Simulation summary

At the SevenNet-l3i5 (machine-learned potential) level, In$_2$PtAg (P4/mmm) (remark: doubtful: it relaxed to a cell whose proportions differ from the given one's by over 8%; without LO-TO splitting) shows an ω$_{max}$(Γ) of 144 1/cm.
At the DFT-PBEsol level, RbTaO3 (R-3) (remark: without LO-TO splitting) shows an ω$_{max}$(Γ) of 771 1/cm.
At the PET-OMAD-S (machine-learned potential) level, D022 tantalum trialuminide (under +2.25% shear between [100] and [001]) (remark: without LO-TO splitting) shows an ω$_{max}$(Γ) of 345 1/cm.
At the r2SCAN+D3(BJ) level, 1T-hafnium diselenide (remark: without LO-TO splitting) shows an ω$_{max}$(Γ) of 223 1/cm.